With r²SCAN, we obtain for ordered Hf0.5Zr0.5 (space group P-6m2) a density of states within about 0.2 eV of the Fermi level of 0.773 states/eV per atom and a mean Fermi velocity of 3.702 10⁵ m/s. With GGA-PBEsol, we obtain for lapieite (CuNiSbS3) (-0.5% equibiaxial strain in (001)) (remark: doubtful: the gap is so narrow that the bands may be inverted) an electron effective mass of 0.39 m_e. Calculations on LaNiO2 (space group P4/mmm) (uniaxial ε_[001] = +2.4%, ε⊥ = 0) with GGA-PBEsol yield a density of states within about 0.2 eV of the Fermi level of 0.318 states/eV per atom, a mean Fermi velocity of 4.862 10⁵ m/s, a spin polarisation near the Fermi level of -10.48 % and a largest spin moment on one atom of 0.140 μB. With rVV10, we obtain for ordered ZrS1.5Se0.5 (space group Fmm2) an elastic Debye temperature of 292.6 K. Calculations on Ag12In3Bi (space group Im-3m) with PET-OMAD-S (machine-learned potential) yield a lowest optical phonon at the zone centre (negative if imaginary) of 52.01 cm⁻¹. Calculations on chalcopyrite AgAlSe2 (space group I-42d) (uniaxial ε_[001] = +1%, ε⊥ = 0) with HSE03 yield an onset of strong absorption (10 per μm) of 3.555 eV, a reflectance at 589 nm of 20.66 %, a refractive index at 589 nm of 2.667, an extinction coefficient at 589 nm of 0.017, a refractive index at 193 nm of 2.376 and an extinction coefficient at 193 nm of 1.450. As measured, unstrained AgAlSe2 (chalcopyrite, I-42d) has a refractive index of 2.47. With r²SCAN, we obtain for BaIrCu2 (space group R-3m) a formation energy of -0.09 eV/atom. Calculations on AmOCl (space group P4/nmm) (uniaxially strained by +2.25% along [110]) with GGA-PBEsol yield a mean transverse strain of -0.714 %.